Computed values

When the (100) surface of monoclinic C2H3KS3 in P21/c, No. 14 (top layer H, then 2 H, C and 2 S, from the bulk band edges) is calculated with HSE, the VBM depth below vacuum is 5.44 eV.
When the (010) surface of orthorhombic AlBa3FO4 in Pnma, No. 62 (top layer Ba, then O, from the bulk band edges) is calculated with HSE, the VBM depth below vacuum is 4.06 eV.
When the (001) surface of RbHgSbSe3 in P21/c (ending in Hg over Se, from the bulk band edges) is calculated with r2SCAN+rVV10, the VBM depth below vacuum is 4.54 eV.
When the (10-1) surface of monoclinic AgBaScTe3 in P21/m, No. 11 (top layer Ba, then Te, from the bulk band edges) is calculated with r2SCAN+rVV10, the VBM depth below vacuum is 2.81 eV.
When the (110) surface of cubic N12P6TeZn4 in I-43m, No. 217 (top layer half a plane of P, then 2 N, from the bulk band edges) is calculated with r²SCAN, the VBM depth below vacuum is 7.16 eV.
When the (10-11) surface of KGdS2 in R-3m (ending in half a plane of K over S, from the bulk band edges) is calculated with r2SCAN+rVV10, the VBM depth below vacuum is 4.77 eV.
When the (10-11) surface of trigonal As2CoO6 in P-31m, No. 162 (top layer O, then O and As, from the bulk band edges) is calculated with HSE, the VBM depth below vacuum is 8.55 eV.
We ran r²SCAN on the (0001) surface of hexagonal BBaF2GaO3 in P63/m, No. 176 (top layer GaBO3, then F, from the bulk band edges) and found that its VBM depth below vacuum is 7.76 eV.